Calculated properties

Within r2SCAN meta-GGA, monoclinic La2Y3Ru2 (C2/m) is found to have a g(EF) of 0.73 per eV per atom.

Mn2Rh6B (Fm-3m) was studied in r2SCAN meta-GGA, where its g(EF) equals 0.72 per eV per atom.

Within r2SCAN meta-GGA, orthorhombic Fe3Co (Imma) is found to have a g(EF) of 0.34 per eV per atom.

Within r2SCAN meta-GGA, tetragonal LaRh2GaGe (I4mm) is found to have a g(EF) of 0.51 per eV per atom.

orthorhombic La2CuAg (Amm2) was studied in r2SCAN meta-GGA, where its g(EF) equals 0.84 per eV per atom.

tetragonal ZrIrPtZn (I-4m2) was studied in r2SCAN meta-GGA, where its g(EF) equals 0.29 per eV per atom.

orthorhombic Ca3Pd6Bi5 (Immm) was studied in r2SCAN meta-GGA, where its g(EF) equals 0.41 per eV per atom.

orthorhombic MgTi3N4 (Cmmm) was studied in r2SCAN meta-GGA, where its g(EF) equals 0.31 per eV per atom.

orthorhombic LaAgSn2 (Cmcm) was studied in r2SCAN meta-GGA, where its g(EF) equals 0.33 per eV per atom.

orthorhombic Sr3Rh2Sb3 (Cmcm) was studied in r2SCAN+rVV10, where its g(EF) equals 0.58 per eV per atom.

orthorhombic Mg3Pt4Ge4 (Immm) was studied in r2SCAN meta-GGA, where its g(EF) equals 0.29 per eV per atom.

Within r2SCAN meta-GGA, orthorhombic VFe14Ga (Cmmm) is found to have a g(EF) of 0.47 per eV per atom.

tetragonal SrCaSn2P2 (P4mm) was studied in r2SCAN+rVV10, where its g(EF) equals 0.25 per eV per atom.

rhombohedral BaCuZn2 (R3m) was studied in r2SCAN meta-GGA, where its g(EF) equals 0.52 per eV per atom.

Within r2SCAN meta-GGA, Y2Ir3AuGe4 (P-4m2) is found to have a g(EF) of 0.45 per eV per atom.

Within r2SCAN meta-GGA, orthorhombic Ca3Rh6Si5 (Pmmn) is found to have a g(EF) of 0.32 per eV per atom.

Within r2SCAN meta-GGA, monoclinic Ti3TaMn (C2/m) is found to have a g(EF) of 0.97 per eV per atom.

Ni2AuZn4 (I4/mmm) was studied in r2SCAN meta-GGA, where its g(EF) equals 0.37 per eV per atom.

orthorhombic Ba2BiAs (Cmcm) was studied in r2SCAN+rVV10, where its g(EF) equals 0.13 per eV per atom.

Within r2SCAN meta-GGA, monoclinic FeNiSb6 (C2/m) is found to have a g(EF) of 0.003 per eV per atom.

tetragonal ScCoNi2C (P4/mmm) was studied in r2SCAN meta-GGA, where its g(EF) equals 0.38 per eV per atom.

Within r2SCAN meta-GGA, tetragonal SrGa3Al (I4mm) is found to have a g(EF) of 0.20 per eV per atom.

tetragonal Co2TaAl (P4/mmm) was studied in r2SCAN meta-GGA, where its g(EF) equals 0.36 per eV per atom.

tetragonal BaPd2InSn (P4/nmm) was studied in r2SCAN meta-GGA, where its g(EF) equals 0.64 per eV per atom.

Within r2SCAN meta-GGA, tetragonal Sr2Zr2Sb2OF2 (I4/mmm) is found to have a g(EF) of 0.11 per eV per atom.

Within r2SCAN+rVV10, tetragonal Ba2Te3 (I41/amd) is found to have a g(EF) of 0.65 per eV per atom.

Within r2SCAN meta-GGA, Ca3Ag(CO3)4 (C2) is found to have a g(EF) of 0.15 per eV per atom.

orthorhombic NiMn2Se5 (Cmcm) was studied in r2SCAN+rVV10, where its g(EF) equals 0.31 per eV per atom.

Within r2SCAN+rVV10, trigonal Cs3Ag2CdCl9 (P-3m1) is found to have a g(EF) of 0.23 per eV per atom.

tetragonal TiMo2 (I4/mmm) was studied in r2SCAN meta-GGA, where its g(EF) equals 0.71 per eV per atom.

Within r2SCAN meta-GGA, Hf3V8W (P3m1) is found to have a g(EF) of 1.53 per eV per atom.

orthorhombic Y2Rh3Al5 (Cmc21) was studied in r2SCAN meta-GGA, where its g(EF) equals 0.48 per eV per atom.